First-principles data

Ga4P3N [Pm-3m] / DFT-HSE06 / volume 15 Å³ per atom
VBrCl [P3m1] / DFT (LDA) (remark: not the ground state) / lowest optical phonon at the zone centre (negative if imaginary) 168.0 cm⁻¹
CdSnZn2Te4 [I-4] / PET-OMat-S (machine-learned potential) (remark: doubtful: the cell is unstable against strain in DFT) / bulk modulus 34 GPa
CsAlH4 [F-43m] / DFT (LDA) / volume 18 Å³ per atom
Ba4AsP11 [P1] / DFT-r2SCAN / volume 26 Å³ per atom
AgB [R-3m] / DFT-HSE06 / calculated band gap 0.0 eV
LiZrIrSi [F-43m] / PBEsol on HSE06 bands with spin–orbit coupling / electron mobility at 300 K (mean over directions) 178.9 cm²/(V s) / hole mobility at 300 K (mean over directions) 57.93 cm²/(V s)
Cd3HgSTe3 [Pm], at p = 1.5 GPa / DFT-HSE06 / volume 32 Å³ per atom
Ti6GaC [R-3] / DFT-r2SCAN / density of states within about 0.2 eV of the Fermi level 0.877 states/eV per atom
LaLuO3 [P-6m2] / SevenNet-l3i5 (machine-learned potential) / elastic constant C44 25.09 GPa / Poisson's ratio (Hill average) 0.342 / longitudinal speed of sound in a polycrystal 4.968 km/s / transverse speed of sound in a polycrystal 2.434 km/s / elastic Debye temperature 300.5 K
Li2CaOSe [P4/mmm] / HSE12s / volume 15 Å³ per atom
Pd [Fm-3m] / DFT-r2SCAN / density 11.84 g/cm³ / mean distance to the nearest neighbour 2.764 Å / lattice constant a 3.908 Å / mean distance from Pd to its 12 nearest neighbours 2.764 Å [measured: density = 12 g/cm³ (near STP), a = 3.89 Å (fcc, 298 K)]
Ti2W [C2/m] / DFT-HSE06 / calculated band gap 0.0 eV
CdSc3N [Pm-3m] / optB88-vdW / calculated band gap 0.0 eV
open-framework Si (Si24), shear strain of +1.12% between the [010] and [001] directions / GFN1-xTB (tight binding) / energy relative to the unstrained cell 0.205 meV/atom / shear stress 0.248 GPa
ZrSeTe [P63mc] / r2SCAN+D3(BJ) / volume 29 Å³ per atom
YRu2GeAs [I4mm] / DFT-r2SCAN / lattice constant a 4.203 Å / lattice constant c 9.907 Å / density 8.325 g/cm³ / mean distance to the nearest neighbour 2.579 Å
GeSn2 [P3m1] / DFT-r2SCAN (remark: without LO-TO splitting) / highest zone-center phonon frequency 225 cm⁻¹
AlGaN2 [P3m1], (1,1) superlattice / DD-RSH-CAM / calculated band gap 4.9 eV
Ta2Ru2NiCo3 [C2/m] / DFT-HSE06 / volume 13 Å³ per atom
Cu2GeCl6 [R-3] / rVV10 / calculated band gap 0.0 eV
AgTlTe [Pnma], (001) biaxial strain, ε = +0.8% / DFT-PBEsol / lowest optical phonon at the zone centre (negative if imaginary) 23.21 cm⁻¹
CoRh [Amm2], with the lattice vectors of FeCo / MACE-MPA-0 (machine-learned potential) / lowest optical phonon at the zone centre (negative if imaginary) 171.5 cm⁻¹
Ga3AlAs3Sb [Amm2] / GFN1-xTB (tight binding) / shear modulus (Hill average) 25.74 GPa / Young's modulus (Hill average) 67.26 GPa / Poisson's ratio (Hill average) 0.306 / Vickers hardness (empirical estimate) 3.887 GPa / longitudinal speed of sound in a polycrystal 4.333 km/s / transverse speed of sound in a polycrystal 2.290 km/s